First-principles data

Crystal & System & Functional & Remark & Result \\
\hline
clean α-Al$_{2}$O$_{3}$(0001) & surface O atom (bonded to 3 Al, and to C of the adsorbate; level with the adsorbate-free surface's top heavy atom) beside intact adsorbed CO2, surface coverage 0.73 nm⁻² & r²SCAN ΔSCF on r²SCAN+rVV10 geometries & - & O 1s binding energy (referenced to the vacuum level of the adsorbate-free surface, calibrated to one measured line) 538.43 eV; O 1s binding energy shift relative to the substrate peak 3.09 eV; O 1s CLS in the initial-state approximation, relative to the substrate peak 2.64 eV; O 1s core-level shift from the substrate line (final-state part only) 0.45 eV \\
amorphous HfO$_{2}$ with a surface OH density of 6.7 nm⁻² & O atom (in CH3O3S; bonded to S) of reacted MeSO3H (split into CH3O3S (on Hf) and H (on O)), surface coverage 0.84 nm⁻² & HSE06 ΔSCF on r²SCAN+rVV10 geometries & its lab check passed, but had no case like this; one small patch, and a learned potential made the glass; other products may be lower & O 1s binding energy (referenced to the vacuum level of the adsorbate-free surface, calibrated to one measured line) 536.22 eV; O 1s binding energy shift relative to the substrate peak 1.87 eV \\